We ran r2SCAN+rVV10 on monoclinic Ru2Ag3As5 [#6] and found that its mass density is 8.67 g/cm3, its energy relative to competing phases is 58 meV per atom, its cohesion energy is 4.04 eV per atom and its DOS at EF is 0.17 per eV per atom.

We ran r2SCAN+U+rVV10 on Cu3FeGaRh3O9 [P3m1] and found that its ΔEf is -1.1 eV per atom.

When triclinic MnAl3Ge [#2] (non-spin-polarized) is calculated with DFT (r2SCAN), the mass density is 4.72 g/cm3, the cohesion energy is 3.53 eV per atom and the DOS at EF is 0.498 per eV per atom.

We ran DFT (r2SCAN) on double perovskite strontium aluminum tantalate [#225] and found that its magnetization M is 0.0 μ_B/atom.

We ran r2SCAN+DMFT at 600 K with a fixed double counting, paramagnetic on rhombohedral NiPt [#166] (double counting: fixed, bands: r2scan, kelvin: 600) and found that its paramagnetic DMFT band gap is 0.0 eV, its largest long-time local moment (z component, paramagnetic DMFT) is 0.41 Bohr magnetons and its highest DMFT-calculated instantaneous local moment along the quantization axis is 1.03 Bohr magnetons. Measurements on Pt0.5Ni0.5 (alloy, disordered fcc, Fm-3m) find a band gap of 0 eV (a metal, no gap).

When Ba2CrS4 [Pnma] (j: 1.0, double counting: following, bands: pbesol, kelvin: 600) is calculated with PBEsol+DMFT at 600 K with J = 1 eV, paramagnetic, the paramagnetic DMFT band gap is 0.3 eV, the largest long-time local moment (z component, paramagnetic DMFT) is 2.33 Bohr magnetons and the highest DMFT-calculated instantaneous local moment along the quantization axis is 2.76 Bohr magnetons.

We ran DFT (r2SCAN) on the (10-11) surface of TaRe2C2 [R-3m] and found that its surface energy is 3.1 J/m².

When ilmenite CoMnO3 is calculated with DFT (r2SCAN), the largest atomic magnetic moment is 2.48 Bohr magnetons, the μ_0M_s is 0.00 T and the energy of the lowest non-ferromagnetic order relative to the ferromagnetic state is -108 meV per magnetic atom. Experimentally, it has a saturation magnetisation of 0.161 T (ilmenite, 298 K).

When cubic Co2NiGe [#216] is calculated with DFT (r2SCAN) (remark: the magnetic order is undecided), the largest atomic magnetic moment is 2.00 Bohr magnetons, the μ_0M_s is 0.00 T and the magnitude of the spin polarisation P at the Fermi energy is 0.00 %.

We ran DFT (r2SCAN) on tetragonal Cs4Zn3CrO8 [#81] and found that its calculated bandgap is 1.2 eV.

When trigonal NaCaCoF6 [#150] is calculated with r2SCAN+U, the mean atomic volume is 14 Å³/atom.

When orthorhombic PdSiS3 [#55] is calculated with hybrid DFT (HSE06), the calculated Eg^dir is 2.61 eV.

We ran r2SCAN+rVV10 on monoclinic AlSiNSeF2 [#5] and found that its ΔEf is -2.2 eV per atom.

When triclinic Mn6Fe2W3O18 [#1] is calculated with r2SCAN+U, the magnetization M is 0.7 μ_B/atom.

When cubic Nb3Fe3C [#227] (temperature: 300) is calculated with DFT (r2SCAN), the four-phonon (4ph) share of scattering among the phonons responsible for heat transport at room temperature from the Peierls–Boltzmann equation in r2SCAN is 4.0 % and the phonon MFP at 50% of cumulative κL at room temperature from the Boltzmann transport equation with r2SCAN is 82.8 nm.

We ran DFT (r2SCAN) on FeB3 [P-6m2] and found that its modulus of rigidity (G) is 192 GPa and its elastic modulus is 453 GPa.